Calculated properties

tin carbide(11-20) slab (No. 156), 3.6 Å slab by GGA-PBE => ionization energy 4.05 eV
ordered Sc0.5Al0.5N(100) slab (No. 12), 19.7 Å slab by GGA-PBE => ionization energy 4.06 eV
ε-InSe (P-6m2), sheet, 2 layers by rSCAN => ionization energy 5.96 eV
InGaPAs (R3m), (11-20) surface, 8.3 Å film by LDA => ionization energy 5.31 eV
indium(III) oxide(100) slab (No. 12), 19.3 Å slab by GGA-PBE => ionization energy 6.49 eV; vs expt.: In2O3 (Ia-3): ionisation energy = 8.15 eV
ordered Sn0.25Ge0.75(100) slab (No. 31), H-terminated 6.3 Å slab by GGA-PBE => ionization energy 4.99 eV
ZnCd2Te3(11-20) slab (No. 156), 4.6 Å slab by HSE06@PBE => ionization energy 5.90 eV
lanthanum yttrium sulfide(11-20) slab (No. 156), 9.0 Å slab by GGA-PBEsol => ionization energy 4.88 eV
alpha-lead(II) fluoride(010) slab (No. 62), 3.9 Å slab by LAK => ionization energy 7.11 eV
ferroelectric orthorhombic hafnia(100) slab, 5.2 Å slab by vdW-DF-cx => ionization energy 7.33 eV
GeSi2(11-20) slab (No. 156), H-terminated 7.8 Å slab by HSE03 => ionization energy 4.98 eV
cesium strontium bromide(001) slab (No. 62), 12.1 Å slab by GGA-PBEsol => ionization energy 6.57 eV
InBiGaAlSb4 (I-4), (100) surface, 15.9 Å film by r²SCAN (remark: doubtful: the cell's symmetry or starting geometry may have kept it from a lower structure) => ionization energy 4.63 eV
tetragonal magnesium hydride(001) slab, 18.0 Å slab by HSE => ionization energy 6.14 eV
akimotoite (magnesium metasilicate), (10-11) face, 3.9 Å slab by GGA-PBE => ionization energy 5.18 eV
GaAl4Sb5 (Imm2), (100) surface, 8.7 Å film by PBE+D3 => ionization energy 4.79 eV
Ag3AuS2 (R32), (0001) surface, 8.2 Å film by HSE06@PBE => ionization energy 6.63 eV
SnSSe (P3m1), sheet, 5 layers by PBE+D3(BJ) (remark: doubtful) => ionization energy 6.36 eV
WSSe, two-dimensional crystal by GGA-PBEsol (remark: doubtful) => ionization energy 5.79 eV
Sr3As4(010) slab (No. 43), 13.3 Å slab by HSE06@PBE => ionization energy 3.71 eV
zinc-blende scandium nitride(110) slab, 5.1 Å slab by r²SCAN+rVV10 => ionization energy 3.61 eV
Sb2SSeI2 (No. 26), two-dimensional crystal, 2-layer-thick film by HSE06@PBE => ionization energy 6.49 eV
GeSi3 (C2), (100) surface, 6.8 Å film, hydrogen-capped by GGA-PBEsol => ionization energy 4.30 eV
Mg3ZnO4 (I4/mmm), (100) surface, 6.4 Å film by LDA => ionization energy 5.09 eV